DFT results

Tungsten at an interstitial site in hexagonal gallium mononitride (charge +3, spin 1/2, about Cs symmetry, nucleus: Ga with 3 N at 1.94 to 1.95 Å, 1 W at 2.40 Å and 5 Ga at 2.48 to 2.56 Å, part of the defect, 2.4 Å from the atom with the most spin) was studied in PBEsol on HSE06 geometries (remark: the isotropic part lacks core polarization), where its isotropic ⁶⁹Ga hyperfine coupling a equals -286 MHz and its axial ⁶⁹Ga hyperfine coupling b (A∥ = a + 2b) equals -5.41 MHz.